Simulation summary

| formula | space group | theory | magnetic moment [μB/atom] |
|---|---|---|---|
| Cs3VO4 | Pnma | r²SCAN | 0.00 |
| TaV3O4(PO4)4 | P4 | r2SCAN+U | 0.00 |
| SrAlNbO5 | C2/c | r²SCAN | 0.00 |
| In2SbTe | R-3m | r2SCAN+rVV10 | 0.00 |